Task: estimate the r2SCAN+rVV10 result for the reaction Ru(tmm)(CO)3 → Ru(tmm)(CO)2* + CO* (Ru(tmm)(CO)3 = tricarbonyl(trimethylenemethane)ruthenium) at a full inhibitor layer of ethanol (bound by EtOH → C2H5O* + ½ H2; 5.7 per nm²), less one molecule per cell, on pristine Ru(0001) (supercell area of 1.57 nm²) (remark: the inhibitors move aside, over an unknown barrier).
Answer: reacting Ru-C distance at the transition state (shorter of two) 2.01 Å, reacting Ru-C distance at the transition state (longer of two) 2.61 Å and reacting Ru-Ru distance at the transition state 2.73 Å